Calculated properties

| crystal | space group | system | theory | remark | result |
|---|---|---|---|---|---|
| AuSc2 | Pnma | - | r²SCAN, harmonic | - | root-mean-square displacement of Au along one axis at 298 K by r2SCAN 0.091 Å |
| BaSrNiWO6 | F-43m | - | Boltzmann equation in r²SCAN+U | without scattering by spins | ratio of the best direction's lattice thermal conductivity to the worst's at 300 K by the Boltzmann equation in r2SCAN+U 1.00; lattice thermal conductivity in its worst direction at 300 K by the Boltzmann equation in r2SCAN+U 2.22 W/(m K); mean lattice thermal conductivity in r2SCAN+U at 300 K 2.22 W/(m K) |
| Hg2MgSSe2 | Cmc2_1 | - | DD-r²SCANH with spin-orbit coupling | - | computed band gap 1.44 eV |
| CdCu2GeS4 | Pmn2_1 | temperature: 300 | Boltzmann equation in PET-MAD, on a structure that the potential relaxed and DFT didn't | - | mean lattice thermal conductivity at 300 K by the Boltzmann equation in a learned potential 3.65 W/(m K); lattice thermal conductivity in its best direction at 300 K by the Boltzmann equation in a learned potential 3.93 W/(m K); lattice thermal conductivity in its worst direction at 300 K by the Boltzmann equation in a learned potential 3.14 W/(m K); ratio of the best direction's lattice thermal conductivity to the worst's at 300 K by the Boltzmann equation in a learned potential 1.25; mean lattice thermal conductivity with one isotope of each element at 300 K by the Boltzmann equation in a learned potential 3.71 W/(m K); mean width of the phonons, as a share of their frequency, at 300 K by the Boltzmann equation in a learned potential 3.00 % |